DFT results

According to PBEsol+D3(BJ), a neutral Li interstitial in Al3PAs2 [P3m1] (24-atom cell) (remark: doubtful) has a net spin magnetic moment per cell of 0.297 μB and a highest spin magnetic moment among all atomic sites of 0.020 μB.
At the DFT (LDA) level, neutral V_Zr in cubic Zr₃TiC₄ [No. 221] (32-atom cell, from the pure elements) (remark: doubtful: it includes the strain energy of another functional's geometry) shows an E_f of 9.79 eV.
At the EAM (force field) level, the rhombohedral AuAg(11-20) surface [No. 166] (8.8 Å film) shows a surface energy γ of 1.13 J/m².
According to DFT-PBEsol, tetragonal RuCoAl₂ [No. 123] has a C13 of 144.3 GPa, a C33 of 342.4 GPa, a C44 of 134.2 GPa, a Hill-averaged Poisson ratio of 0.258, a longitudinal sound speed in the polycrystalline material of 7.060 km s⁻¹ and a polycrystalline transverse sound velocity of 4.031 km s⁻¹.
According to PBEsol+D3(BJ), the (100) surface of β-Ga2O3 [C2/m] (17.9 Å film) has a valence band maximum below the vacuum level of 7.07 eV.
According to PBE+D3, the rhombohedral Ga₄AlSb₅(11-20) surface [No. 160] (4.3 Å film) has a valence band maximum below the vacuum level of 4.70 eV.
At the HSE06@PBE level, a nanosheet of monoclinic SnGeSb₄Te₈ [No. 12] (2 layers) shows a theoretical energy band gap of 0.59 eV.
At the DFT-PBE level, monoclinic Ge₃Si₇ [No. 8] (remark: doubtful: the k-points may have missed a band edge, or a crossing of bands) shows a theoretical widest band gap in the vicinity of the Fermi level of 0.651 eV and a theoretical occupied-unoccupied gap of 0.651 eV. When Si0.7Ge0.3 (alloy, amorphous) is measured, the optical gap is 1.5 eV (film, hydrogenated (a-SiGe:H), Tauc plot).
According to DFT-PBE, triclinic Ni₄P₂SbAsS₄ [No. 1] has a mean nearest-neighbour (NN) distance of antimony for a coordination number of 4 of 2.486 Å.
According to DFT-PBE, the monoclinic TiMoGeSi₃(100) surface [No. 5] (8.3 Å film) has a density of states within about 0.2 eV of the Fermi energy of 0.569 states/eV per atom.
According to DFT-r2SCAN, neutral Cᵢ in orthorhombic Hf₂ZrNbN₄ [No. 65] (32-atom cell) has a largest displacement of a host atom of 0.338 Å.
According to DFT-PBEsol, the w-BN(11-20) surface (8.9 Å film) has a valence band maximum below the vacuum level of 6.69 eV.